Compound; System; Functional; Remark; Result
the reaction Ir(cod)(Cp)* + O* → Ir(cyclo[CCH2CH2CHCHCH2CH2CH])(Cp)* + OH* on Ir(100); cod: 1,5-cyclooctadiene; rev-vdW-DF2; "this method puts whole depositions too far uphill; an adsorbate's ring lies on the surface, and has nearly left its metal"; reaction energy (each species adsorbed separately) -3.37 eV
the reaction H2* → 2 H* on Rh(211) precovered with 5.6 Cl per nm²; 1.07 nm² cell; rev-vdW-DF2; not checked against measurements; reaction energy (each species adsorbed separately) -0.49 eV
Al(N(CH3)2)F_ads → Al(N(CH3)2)_ads + F_ads on Ni2Al3(10-11) (Al termination); -; optB88-vdW//rev-vdW-DF2; this method puts whole depositions too far uphill; reaction energy (each species adsorbed separately) 0.09 eV
surface step AlCl3* + CuI* → AlCl3I* + Cu* on the Al/Cu-terminated (001) surface of η2-CuAl, indexed with b < c < a; -; RPBE//rev-vdW-DF2; this method puts whole depositions too far uphill; reaction energy (each species adsorbed separately) 0.91 eV
a-SiO2 (4.1 OH/nm²); "reaction O-H* + O-SiHMe(OEt)* → (O)2SiHMe* + EtOH (later ligand exchange; following O-H* + SiHMe(OEt)2 → O-SiHMe(OEt)* + EtOH; the grafted Si is bonded to one O of the surface), 1.45 nm² cell"; HSE06-D3(BJ)//r²SCAN+rVV10 with a ωB97M-V cluster correction; "not checked against measurements; one patch of a glass that a learned potential made; the reference surface relaxed to a lower form"; "reaction energy (to the separated products) 0.87 eV; reaction energy (to the adsorbed products, before desorption) 0.42 eV; desorption energy of the gaseous product 0.45 eV"
a-Si3N4 with 4.3 NH2/nm² and 4.3 NH/nm²; "etch step (*N)SiF3 + HF(g) → *NH + SiF4(g) (HF breaking the last Si-N back bond, with a neighbouring group of the surface as the proton's relay; once the site has reacted with 2 HF), at the Si that starts bonded to F at 1.58, F at 1.58, F at 1.58 and N at 1.67 Å, whose 1.67 Å bond breaks, 1.16 nm² cell"; r²SCAN+rVV10; "not checked against measurements; its edge-sharing tetrahedra may be unusually reactive; one patch of a glass that a learned potential made; one site of one small amorphous model; the surface is metastable, as it has a lower form"; reaction energy (from the separated reactants to the separated products) 0.04 eV
the reaction Mo(HN(CH3)2)(N(CH3)2)3(NH2)* → Mo(N(CH3)2)3(NH2)* + HN(CH3)2* on Mo/N-terminated β-Mo2N(001); -; rev-vdW-DF2; this method puts whole depositions too far uphill; reaction energy (each species adsorbed separately) -1.15 eV
reaction Cu(CH3)* → Cu* + CH3* on Al/Cu-terminated θ-CuAl2(101); -; r²SCAN+rVV10//rev-vdW-DF2; this method puts whole depositions too far uphill; reaction energy (each species adsorbed separately) -0.24 eV
InSb (110) surface, otherwise clean; reaction CH3* + H* → CH4(g) (recombinative desorption) at two top atoms that face each other across a trough (In-CH3 and Sb-H), 1.80 nm² cell; r²SCAN+rVV10; not checked against measurements; "reaction energy (to the separated products) -1.06 eV; reaction energy (to the adsorbed products, before desorption) -1.25 eV; desorption energy of the gaseous product 0.20 eV"
fluorine-terminated rutile SnO2(110) at 9.3 F nm⁻²; ligand transfer F* + Hhfac → hfac* + HF, which hands hfac to a top Sn atom (originally bonded to 5 O and 1 F), 1.29 nm² cell; r²SCAN+rVV10; "not checked against measurements; its electronic state is in doubt; sensitive to the slab's thickness"; "reaction energy (from the separated reactants to the separated products) 0.45 eV; desorption energy of the gaseous product 0.45 eV"
hydroxylated monoclinic HfO2(-111), with 2.3 terminal OH and 2.3 bridging OH per nm²; "reaction O-H* + O-Mg(C5H5)* → (O)2Mg* + CpH (later ligand exchange; following O-H* + MgCp2 → O-Mg(C5H5)* + CpH; the grafted Mg is bonded to two O and one OH of the surface), 1.31 nm² cell"; HSE06-D3(BJ)//r²SCAN+rVV10; not checked against measurements; "reaction energy (to the separated products) 2.70 eV; reaction energy (to the adsorbed products, before desorption) 1.37 eV; desorption energy of the gaseous product 1.33 eV"
elementary step N2H4* → NH2NH* + H* on Br-covered Mo(321) with 6.3 preadsorbed Br atoms per nm²; 1.11 nm² cell; RPBE//rev-vdW-DF2; not checked against measurements; reaction energy (each species adsorbed separately) -0.71 eV